DFT results

[DFT-PBEsol] cubic Fe12PtPd3 (Im-3m, #229), neutral Fe-site vacancy, supercell size: 32 atoms: density of states within about 0.4 eV of the Fermi level = 1.152 states/eV per atom, spin polarisation near the Fermi level = -45.06 %, net spin moment of the cell = 64.71 μB, largest spin moment on one atom = 2.772 μB
[r²SCAN+SOC] triclinic Pt4Cu2Al9 (P-1, #2), neutral Al-site vacancy (next to 6 Al and 5 Pt), supercell size: 30 atoms: density of states within about 0.4 eV of the Fermi level = 0.232 states/eV per atom
[vdW-DF-cx] YSi3 (I4/mmm): density of states within about 0.4 eV of the Fermi level = 0.371 states/eV per atom
[MS-B86bl] monoclinic Ir4Si5 (P2_1/m, #11), Sb dopant on an Ir site (next to 3 Ir and 7 Si), substituted fraction x = 1/16: density of states within about 0.4 eV of the Fermi level = 0.201 states/eV per atom
[DFT-r2SCAN] tetragonal SrTiPt2Al (I-4m2, #119), Hg dopant on an Al site, substituted fraction x = 1/5: density of states within about 0.4 eV of the Fermi level = 0.849 states/eV per atom
[MS-PBEl] tetragonal La3In4Ge (I4/mcm, #140), Sb dopant on a Ge site, substituted fraction x = 1/4: density of states within about 0.4 eV of the Fermi level = 0.613 states/eV per atom
[DFT-r2SCAN] trigonal Hf2ZrRu9C3 (P-3m1, #164): density of states within about 0.4 eV of the Fermi level = 0.302 states/eV per atom, energy of mixing from HfRu3C and ZrRu3C in the Pm-3m structure = 0.492 meV/atom
[DFT-PBEsol] rhombohedral Hf2Nb2WC5 (R3m, #160), neutral O at an interstitial site, supercell size: 40 atoms: density of states within about 0.4 eV of the Fermi level = 0.291 states/eV per atom
[DFT-PBEsol] rhombohedral Mg2Hf2Pt3 (R3m, #160), Cd dopant on a Mg site (13-fold site), substituted fraction x = 1/8: density of states within about 0.4 eV of the Fermi level = 0.404 states/eV per atom
[DFT-PBEsol] Hf3Au2CuAl3 (P31m), neutral Al vacancy, 27-atom cell: density of states within about 0.4 eV of the Fermi level = 0.495 states/eV per atom
[DFT-r2SCAN] Hf3CuGa3 (C2/m), Ta substituting for Hf (9-fold site), 16.7% Ta: density of states within about 0.4 eV of the Fermi level = 0.500 states/eV per atom
[DFT-PBEsol] Cs3RbK2Bi2 (P3m1), Ba substituting for Rb, 1 in 4: density of states within about 0.4 eV of the Fermi level = 0.277 states/eV per atom
[AM05] trigonal Pt2Al3 (P-3m1, #164), Bi dopant on a Pt site, substituted fraction x = 1/12: density of states within about 0.4 eV of the Fermi level = 0.247 states/eV per atom
[r²SCAN+rVV10] L12 Ni3Sn (Pm-3m), W substituting for Ni, 1 in 24: density of states within about 0.4 eV of the Fermi level = 0.710 states/eV per atom
[HSE12s] RhPdO2 delafossite: density of states within about 0.4 eV of the Fermi level = 0.094 states/eV per atom
[DFT-HSE06] Pd5Zn (P-62m): density of states within about 0.4 eV of the Fermi level = 0.905 states/eV per atom
[DFT-PBEsol] orthorhombic ScFeCo2Sb2 (Pmn2_1, #31), Rh dopant on a Co site (next to 1 Fe, 4 Sb and 3 Sc), substituted fraction x = 1/8: density of states within about 0.4 eV of the Fermi level = 0.526 states/eV per atom, spin polarisation near the Fermi level = 32.37 %, net spin moment of the cell = 12 μB, largest spin moment on one atom = 2.755 μB
[DFT-r2SCAN] tetragonal ThFe2Ge2 (I4/mmm, #139), neutral Th-site vacancy, supercell size: 25 atoms: density of states within about 0.4 eV of the Fermi level = 0.844 states/eV per atom
[r²SCAN+SOC] rhombohedral Ti3GaC (R-3m, #166), Al dopant on a Ga site, substituted fraction x = 1/7: density of states within about 0.4 eV of the Fermi level = 0.637 states/eV per atom
[DFT-r2SCAN] HfZr12Al3 (P4/mmm), neutral Zr vacancy (site 5 of 5), 32-atom cell: density of states within about 0.4 eV of the Fermi level = 1.024 states/eV per atom
[DFT-PBEsol] rhombohedral ScV2AlO6 (R3, #146), neutral Al-site vacancy, supercell size: 40 atoms: density of states within about 0.4 eV of the Fermi level = 0.389 states/eV per atom, spin polarisation near the Fermi level = 93.56 %, net spin moment of the cell = 13 μB, largest spin moment on one atom = 1.429 μB
[DFT-HSE06] hexagonal Ru3Co (P-6m2, #187), neutral Co antisite on the Ru site (next to 3 Co and 9 Ru), supercell size: 36 atoms (remark: doubtful: the cells may be in different spin or electronic states, so their differences needn't come from the stated change): density of states within about 0.4 eV of the Fermi level = 0.614 states/eV per atom, spin polarisation near the Fermi level = -4.87 %, net spin moment of the cell = 22.72 μB, largest spin moment on one atom = 2.282 μB
[BEEF-vdW] orthorhombic Pt3Ni3Ge2Si4 (Pmm2, #25): density of states within about 0.4 eV of the Fermi level = 0.302 states/eV per atom
[revTPSS] CoAl7 (P2/m), Ge substituting for Al (site 2 of 5), 7.14% Ge: density of states within about 0.4 eV of the Fermi level = 0.436 states/eV per atom
[DFT-HSE06] orthorhombic LaCo5P3 (Cmcm, #63), Cl dopant on a P site (6-fold site), substituted fraction x = 1/12: density of states within about 0.4 eV of the Fermi level = 0.331 states/eV per atom
[HSEsol] T2-phase Ta5B2Ge, Al dopant on a B site, with 25% aluminum: density of states within about 0.4 eV of the Fermi level = 0.286 states/eV per atom
[mBEEF] tetragonal PtNi2CuAl4 (P4mm, #99), Ge dopant on an Al site (next to 6 Al and 8 Ni), substituted fraction x = 1/16: density of states within about 0.4 eV of the Fermi level = 0.324 states/eV per atom
[r²SCAN+rVV10+SOC] tetragonal Zr4NiP (P4/mcc, #124), Pt dopant on a Ni site, with 12.5% platinum: density of states within about 0.4 eV of the Fermi level = 0.844 states/eV per atom
[DFT-r2SCAN] cubic Sr4CaB3N6 (Im-3m, #229), C dopant on a N site, substituted fraction x = 1/12: density of states within about 0.4 eV of the Fermi level = 0.319 states/eV per atom
[TM] orthorhombic Y3Ir (Pnma, #62): density of states within about 0.4 eV of the Fermi level = 1.053 states/eV per atom
[DFT-r2SCAN] orthorhombic TiRhAs (Pnma, #62), Zr dopant on a Ti site, with 12.5% zirconium (remark: doubtful: the average over energy may be far from the value at the Fermi level itself, and can even change the other way): density of states within about 0.4 eV of the Fermi level = 0.394 states/eV per atom
[DFT-HSE06] MgIn2P2 (P63/mmc): density of states within about 0.4 eV of the Fermi level = 0.028 states/eV per atom